Simulation summary

* a 4-atom Sb cluster on Ru(0001), with a quarter layer of O in hcp hollows (2×2), lowest form found, unreacted with the surface: GGA-PBEsol (remark: the same calculation in r2SCAN+rVV10 missed its lab check; rests on an intact structure that is metastable against reacting with the surface) energy to split into adsorbed clusters of 2 and 2 atoms -0.51 eV